Compound; Space group; System; Functional; Remark; Result
V2MoO7; P-1; -; r2SCAN+U+rVV10; -; "mass per unit volume 4.92 g/cm^3; signed distance to the hull of all other phases (positive above) 23 meV atom⁻¹"
PbAl2O4; Ama2, #40; (011) surface plane; r²SCAN; -; E_surf 1.22 J/m²
Ca3MoO5; Pnma, #62; -; r²SCAN; -; total magnetic moment per atom 0.00 μB per atom
La2MoO6; P-3, #147; -; r²SCAN; -; "mass per unit volume 6.86 g/cm^3; signed distance to the hull of all other phases (positive above) 97 meV atom⁻¹; cohesive energy (E_coh) 6.48 eV/atom"
MgZnNiPtS4; P1; -; r2SCAN+rVV10; -; heat of formation -0.74 eV/atom
Co5SiP2; P4/nmm, #129; -; r2SCAN+rVV10; the magnetic order is undecided; total magnetic moment per atom 0.01 μB per atom
SrY3HfN5; P4/nmm; -; r²SCAN; -; "mass per unit volume 6.39 g/cm^3; signed distance to the hull of all other phases (positive above) 167 meV atom⁻¹; cohesive energy (E_coh) 6.10 eV/atom"
NbMnFeAl; F-43m; -; r²SCAN; -; cell volume per atom 14.5 Å^3/atom
LiInTh2N4; Cmmm, #65; -; r²SCAN; -; total magnetic moment per atom 0.00 μB per atom
CoFe3O6; R3; -; HSE06; -; theoretical smallest direct band-gap energy E_g,dir 3.06 eV
Mn5Ga3; P4/mmm; -; r²SCAN; -; total magnetic moment per atom 0.00 μB per atom
Re3Si; R-3c, #167; (21-31) surface plane; PBEsol; -; work function Φ 4.75 eV
hexagonal Mn2P; -; -; r²SCAN; the magnetic order is undecided; total magnetic moment per atom 1.37 μB per atom
Sr(CF4)6(PF6)2; R-3; -; G0W0@r2SCAN (with r2SCAN's spin-orbit coupling added); -; "theoretical minimum direct band gap (G0W0+SOC) 13.85 eV; smallest vertical gap minus band gap by single-shot GW including spin-orbit effects 0.00 eV"
Zn2Mn2Nb2O9; P-3c1, #165; -; r2SCAN+U; -; "shear modulus of elasticity 52 GPa; modulus of elasticity 139 GPa"
BeAl2SiN4; I-42m, #121; -; r²SCAN; -; heat of formation -1.47 eV/atom
LiScTe2; P-3m1, #164; -; r2SCAN+rVV10; -; "shear modulus of elasticity 27 GPa; modulus of elasticity 67 GPa"
AuAl5Si4; I4/mmm, #139; -; r²SCAN; -; heat of formation 0.21 eV/atom
Ti2RuSi; F-43m, #216; -; r²SCAN; -; "site magnetic moment (max.) 1.16 μB; saturation magnetization 0.41 T; abs((N_↑ − N_↓)/(N_↑ + N_↓)) at E_F 100 %; magnetic energy difference ΔE = E_other − E_FM (lowest-energy other order) 138 meV per magnetic atom"
Rb2GeF6; Immm; -; DD-RSH-CAM with spin-orbit coupling; -; theoretical VBM–CBM gap 10.54 eV
NiB2; P6/mmm, #191; -; r²SCAN; -; "saturation magnetization 0.58 T; magnetic energy difference ΔE = E_other − E_FM (lowest-energy other order) 39 meV per magnetic atom"
Ca2Pd2O5; P21/c; -; r²SCAN; -; heat of formation -1.74 eV/atom
YCrNbO7; P-1; -; r2SCAN+rVV10; -; cell volume per atom 14.1 Å^3/atom
Ca4VO5; R-3m; bands: r2scan; constrained RPA (on r2SCAN's bands without spin); -; "cRPA Hubbard U for the frontier d bands 3.9 eV; cRPA Hund's coupling J for the frontier d bands 0.43 eV; U/W (cRPA, frontier d bands) 2.69; ratio of the intersite electron-transfer energy cost to the hopping-induced orbital broadening 2.81"
LaMgCu4; F-43m, #216; (331) surface plane; r²SCAN; -; E_surf 1.20 J/m²
TlAgCd2Te3; P63/mmc, #194; (11-20) surface plane; r2SCAN+rVV10; -; E_surf 0.32 J/m²
Na2GaNb2N5; P3m1, #156; -; r²SCAN; -; heat of formation -0.88 eV/atom
Co3In2P4; P21/m, #11; -; r2SCAN+rVV10; -; heat of formation -0.34 eV/atom
ZnNiO2; I41/amd; -; HSE06; -; "site magnetic moment (max.) 1.69 μB; saturation magnetization 0.00 T; magnetic energy difference ΔE = E_other − E_FM (lowest-energy other order) -74 meV per magnetic atom"
Cu2Au4O3; Amm2; -; r²SCAN; the magnetic order is undecided; "site magnetic moment (max.) 0.89 μB; saturation magnetization 0.05 T; abs((N_↑ − N_↓)/(N_↑ + N_↓)) at E_F 10 %"
CuV2O6; P-1, #2; -; r2SCAN+U; -; cell volume per atom 12.2 Å^3/atom
Fe6TeO12; R-3; -; r²SCAN; -; "mass per unit volume 5.57 g/cm^3; signed distance to the hull of all other phases (positive above) 61 meV atom⁻¹; cohesive energy (E_coh) 4.89 eV/atom"